Computed values

According to transition-state theory on r2SCAN+rVV10, Mo(CO)6 adsorbed on a full inhibitor layer of butanal (bound by butanal → C4H7O* + ½ H2; 4.0 per nm²) on clean W(110) (1.48 nm² cell, gas at 10 Pa) (remark: not checked against measurements; with estimated vibrations) has a log10 of the equilibrium site occupancy (fraction of sites) by the intact molecule at 250 °C, neglecting reactions of -9.5.
At the B3LYP-D4/C-PCM level, the first transition state in the aqueous cleavage of the Si-O bond of Si(OSiH3)2(OH)-OSiH3 (a cluster model of SiO2) by F⁻ with NH4⁺ (3 further explicit waters, etchant at 1 mol/L, its parts already together, associative path; at this point: Si-F forms) shows an interatomic distance r(Si-O) for the bond to the departing group of 1.640 Å, an abs(ν_imag) of 135 cm-1, a Si···F distance for the bond being formed of 2.219 Å and an angle between the forming bond and the leaving-group bond of 81 degrees.
At the r2SCAN+rVV10 level, the reaction C6H15OSi* + H* → C6H16OSi at a full inhibitor layer of butyl(dimethylamino)dimethylsilane (bound by SiMe2(nBu)(NMe2) + H* → SiC6H15* + C2H7N; 0.7 per nm²) on methylated a-SiO₂ representing SiOCH, with surface densities of 2.8 nm⁻² for Si-CH₃ and 1.4 nm⁻² for OH (1.45 nm² cell) (remark: this method missed its lab check on layers' densities and losses; from a constrained structure, not a true saddle; one patch of a glass that a learned potential made; the products lie above the transition state; the saddle may be that of another motion; the slab may have a lower form) shows an Ea of 5.76 eV.
According to r2SCAN+rVV10 on rescaled PBEsol geometries, B-steps, running along a close-packed direction with triangular microfacets, on the (111) surface of cubic Rh (Fm3̄m) (unreconstructed, one layer high, from the vicinal (775) surface with terraces 14.6 Å wide) (remark: run without spin, though a magnetic state lies lower; such dipoles came out smaller than the few measured ones) has an electric dipole moment of one repeat length of step (positive for work function change ΔΦ < 0) of 0.199 D.